Simulation summary

At the r²SCAN, Reuss's bound at 300 K level, Mo$_2$Y$_5$O$_{12}$ [C2/m] shows a bulk modulus in the Reuss approximation at T = 300 K from the r2SCAN meta-GGA of 165.3 GPa.
According to r²SCAN, Reuss's bound at 300 K, AgZn2AlS4 [I-42m] has a bulk modulus in the Reuss approximation at T = 300 K from the r2SCAN meta-GGA of 73.1 GPa.